Computed values

Formula	Case	Theory	Remark	Desorption energy [eV]
diamond (110) face with all other surface sites capped by H atoms	reaction SiH3* → SiH3(g) (desorption of a radical) at a surface C atom, a neighbouring C bears H, 1.07 nm² cell	rev-vdW-DF2//r2SCAN+rVV10	not checked against measurements	2.78